Calculated properties

With r2SCAN meta-GGA, we obtain for the point defect Bi$_{\mathrm{Ta}}$ (next to 4 S and 2 Se) in Ta$_{3}$MoS$_{6}$Se$_{2}$ (space group Imm2, no. 44) (substituted fraction x = 1/6) (remark: doubtful: it includes the strain energy of another functional's geometry) a substitution energy of 5.26 eV. With HSE06 hybrid DFT, we obtain for the point defect Al$_{\mathrm{Si}}$ (6-fold site) in TiCoSi$_{4}$ (space group R$\bar{3}$m, no. 166) (substituted fraction x = 1/16) (remark: doubtful: it includes the strain energy of another functional's geometry) a substitution energy of 0.12 eV. Calculations on the point defect Se$_{\mathrm{Zn}}$ (site 2 of 5) in zinc sulphide (space group Cm, no. 8) (substituted fraction x = 1/15) with DFT-LDA (remark: doubtful: it includes the strain energy of another functional's geometry) yield a substitution energy of 3.60 eV. With MACE-MPA-0 (machine-learned potential), we obtain for the point defect Ba$_{\mathrm{Rb}}$ in Rb$_{2}$Ag$_{2}$ZrSe$_{2}$Te$_{2}$ (space group C2, no. 5) (substituted fraction x = 1/8) a substitution energy of -1.13 eV. Calculations on the point defect Bi$_{\mathrm{Se}}$ (site 1 of 3) in ordered Cd$_{0.75}$Hg$_{0.25}$Se (space group Pmn2$_{1}$, no. 31) (substituted fraction x = 1/16) with optPBE-vdW (remark: doubtful: it includes the strain energy of another functional's geometry) yield a substitution energy of 2.17 eV. Calculations on the point defect Sn$_{\mathrm{As}}$ in Bi$_{3}$AsS$_{3}$ (space group P2$_{1}$/m, no. 11) (substituted fraction x = 1/4) with r2SCAN meta-GGA yield a substitution energy of 1.46 eV. With TM, we obtain for Ga substituting for Zr in monoclinic ZrO2 (space group P21/c) (1 in 8) (remark: doubtful: it includes the strain energy of another functional's geometry) a substitution energy of 7.57 eV. With MACE-MPA-0 (machine-learned potential), we obtain for the point defect Cr$_{\mathrm{Cu}}$ in B2 PdCu (substituted fraction x = 1/16) a substitution energy of 0.15 eV.